First-principles data

MgZrF6 in Fm-3m, No. 225, bismuth substituting for zirconium (Bi_{Zr}), substitution level 1/4
functional: mBEEF
net μ_spin per cell: 0.999 μ_B
maximum site-projected spin moment: 0.297 μ_B

KTaO3 in C2/m, No. 12, hafnium substituting for tantalum (Hf_{Ta}), substitution level 1/6
functional: LDA
net μ_spin per cell: 1 μ_B
maximum site-projected spin moment: 0.427 μ_B

La3MnGaSe7 in P63, No. 173, phosphorus substituting for selenium (P_{Se}) (site 2 of 3), substitution level 1/28
functional: SOGGA
remark: not the ground state
net μ_spin per cell: 19 μ_B
maximum site-projected spin moment: 4.144 μ_B

SiC in P3m1, No. 156, chlorine substituting for carbon (Cl_{C}) (site 2 of 5), substitution level 1/20
functional: r2SCAN
remark: doubtful
net μ_spin per cell: 0.109 μ_B
maximum site-projected spin moment: 0.002 μ_B

Cs2MnSnTe4 in P-1, No. 2, copper substituting for manganese (Cu_{Mn}), substitution level 1/4
functional: LDA
net μ_spin per cell: 16 μ_B
maximum site-projected spin moment: 4.630 μ_B

BaTa2O6 in P-31m, No. 162, ruthenium substituting for tantalum (Ru_{Ta}), doped with 16.7% ruthenium
functional: vdW-DF2
net μ_spin per cell: 3 μ_B
maximum site-projected spin moment: 1.934 μ_B

Cu2ZnGeTe4 in I-42m, Nb substituting for Ge, 1 in 5
functional: PBEsol
remark: doubtful
net μ_spin per cell: 0.287 μ_B
maximum site-projected spin moment: 0.253 μ_B

CsH4AlO2F4 in C2/c, neutral F vacancy (site 1 of 2), 24-atom cell
functional: optPBE-vdW
net μ_spin per cell: 1 μ_B
maximum site-projected spin moment: 0.071 μ_B

MgHgZnS3 in P3m1, Ag substituting for Hg (site 2 of 2), 1 in 6
functional: r2SCAN
remark: doubtful: the moment doesn't fit the electron count, so bands are partly filled on this k-mesh
net μ_spin per cell: 0.555 μ_B
maximum site-projected spin moment: 0.089 μ_B

ScZnGaO4 in R3m, No. 160, nitrogen substituting for oxygen (N_{O}) (next to 3 Sc and 1 Zn), substitution level 1/16
functional: PBEsol
net μ_spin per cell: 1 μ_B
maximum site-projected spin moment: 0.473 μ_B

ScAl2B3N6 in Cm, No. 8, oxygen substituting for nitrogen (O_{N}) (site 3 of 6), doped with 16.7% oxygen
functional: r2SCAN
net μ_spin per cell: 1 μ_B
maximum site-projected spin moment: 0.389 μ_B

In2Ga3AsSb4 in Cm, No. 8, neutral gallium vacancy (V_{Ga}) (site 3 of 3), 30-site supercell
functional: optPBE-vdW
remark: doubtful: the moment doesn't fit the electron count, so bands are partly filled on this k-mesh
net μ_spin per cell: 0.556 μ_B
maximum site-projected spin moment: 0.057 μ_B

Ga4Al3N7 in Cm, No. 8, manganese substituting for aluminum (Mn_{Al}) (site 2 of 3), doped with 16.7% manganese
functional: PBEsol
net μ_spin per cell: 4 μ_B
maximum site-projected spin moment: 3.117 μ_B

Cd4SnGeO8 in F-43m, neutral Sn vacancy, 56-atom cell
functional: r2SCAN
remark: doubtful: the run may have ended in a false, metastable or unconverged electronic or spin state
net μ_spin per cell: 4 μ_B
maximum site-projected spin moment: 0.601 μ_B

chalcopyrite ZnGeAs2, tantalum substituting for germanium (Ta_{Ge}), doped with 10% tantalum
functional: PBEsol
net μ_spin per cell: 1 μ_B
maximum site-projected spin moment: 0.425 μ_B

W2SSeTe2 in P3m1, No. 156, neutral tungsten vacancy (V_{W}) (next to 3 S and 3 Se), 24-site supercell
functional: HLE16
remark: doubtful
net μ_spin per cell: 0.458 μ_B
maximum site-projected spin moment: 0.136 μ_B

Ti4O5 in I4/m, No. 87, vanadium substituting for titanium, substitution level 1/16
functional: PBEsol
remark: doubtful
net μ_spin per cell: 1.621 μ_B

Li2GeF6 in P42/mnm, No. 136, lead substituting for lithium (Pb_{Li}), substitution level 1/8
functional: vdW-DF-cx
net μ_spin per cell: 1 μ_B
maximum site-projected spin moment: 0.457 μ_B

YMnRuC2 in I-4m2, Fe substituting for Ru, 1 in 5
functional: PBEsol
remark: doubtful
net μ_spin per cell: 2.822 μ_B

YScCu2Te4 in P2/m, Ti substituting for Y, 1 in 4
functional: PBEsol
remark: doubtful: the moment doesn't fit the electron count, so bands are partly filled on this k-mesh
net μ_spin per cell: 0.896 μ_B
maximum site-projected spin moment: 0.765 μ_B

AgHgPS4 in Pc, No. 7, antimony substituting for sulfur (Sb_{S}) (site 1 of 4), substitution level 1/16
functional: r2SCAN
net μ_spin per cell: 1 μ_B
maximum site-projected spin moment: 0.277 μ_B

Ag2SiS3 in P21/c, No. 14, antimony substituting for sulfur (Sb_{S}) (site 3 of 3), substitution level 1/12
functional: r2SCAN+D3(BJ)
net μ_spin per cell: 1 μ_B
maximum site-projected spin moment: 0.209 μ_B

SrH2O2 in Pnma, K substituting for Sr, 1 in 8
functional: optB88-vdW
net μ_spin per cell: 0.988 μ_B
maximum site-projected spin moment: 0.198 μ_B

Rb2KNbO4 in I-42m, neutral H interstitial, 32-atom cell
functional: HLE17
remark: doubtful
net μ_spin per cell: 1 μ_B